Q: What does MACE-MPA-0 (machine-learned potential) give for HfAu5Zn4 in P4/mmm (remark: without LO-TO splitting)?
A: The highest phonon wavenumber at q = 0 (without LO–TO splitting) is 143 cm⁻¹.

Q: What does EAM (force field) give for MoAu2 in Immm (remark: without LO-TO splitting)?
A: The highest phonon wavenumber at q = 0 (without LO–TO splitting) is 142 cm⁻¹.

Task: estimate the PBEsol result for Rh6ZnPt in Cmmm (remark: without LO-TO splitting).
Answer: highest phonon wavenumber at q = 0 (without LO–TO splitting) 249 cm⁻¹

Task: estimate the MACE-MPA-0 (machine-learned potential) result for ScTaCo4Ga2 in P-6m2 (remark: without LO-TO splitting).
Answer: highest phonon wavenumber at q = 0 (without LO–TO splitting) 255 cm⁻¹

Task: estimate the MACE-MPA-0 (machine-learned potential) result for In2Al5P5As2 in R3m (remark: without LO-TO splitting).
Answer: highest phonon wavenumber at q = 0 (without LO–TO splitting) 424 cm⁻¹

Task: estimate the r²SCAN result for MoMnFeZn in F-43m (remark: doubtful; without LO-TO splitting).
Answer: highest phonon wavenumber at q = 0 (without LO–TO splitting) 235 cm⁻¹

Q: What does PET-OMat-S (machine-learned potential) give for CsZn4Bi2As in P4/mmm (remark: without LO-TO splitting)?
A: The highest phonon wavenumber at q = 0 (without LO–TO splitting) is 166 cm⁻¹.

Task: estimate the MACE-MPA-0 (machine-learned potential) result for RuRh2Ga3 in P4/mmm (remark: without LO-TO splitting).
Answer: highest phonon wavenumber at q = 0 (without LO–TO splitting) 210 cm⁻¹

Task: estimate the PET-OMAD-S+D3(BJ) (machine-learned potential) result for C6H10BrNPbS2 in P-1 (remark: without LO-TO splitting).
Answer: highest phonon wavenumber at q = 0 (without LO–TO splitting) 3018 cm⁻¹

Q: What does PBEsol give for BaSrSbCl in R3m (remark: without LO-TO splitting)?
A: The highest phonon wavenumber at q = 0 (without LO–TO splitting) is 130 cm⁻¹.

Task: estimate the PBEsol result for Ni3Au2Ga2 in R-3m (remark: without LO-TO splitting).
Answer: highest phonon wavenumber at q = 0 (without LO–TO splitting) 261 cm⁻¹

Task: estimate the r²SCAN result for BaAuRhP2 in I-4m2 (remark: without LO-TO splitting).
Answer: highest phonon wavenumber at q = 0 (without LO–TO splitting) 290 cm⁻¹

Task: estimate the SevenNet-l3i5 (machine-learned potential) result for La2Cr2C3 in C2/m (remark: without LO-TO splitting).
Answer: highest phonon wavenumber at q = 0 (without LO–TO splitting) 682 cm⁻¹

Task: estimate the PET-MAD-S 1.6 (machine-learned potential) result for Li2MgPbS4 in I-4 (remark: without LO-TO splitting).
Answer: highest phonon wavenumber at q = 0 (without LO–TO splitting) 362 cm⁻¹

Task: estimate the PET-OMAD-S (machine-learned potential) result for Al5As4P in I-4 (remark: without LO-TO splitting).
Answer: highest phonon wavenumber at q = 0 (without LO–TO splitting) 402 cm⁻¹

Q: What does r2SCAN+D3(BJ) give for C6H16ClN in P31c (remark: without LO-TO splitting)?
A: The highest phonon wavenumber at q = 0 (without LO–TO splitting) is 3128 cm⁻¹.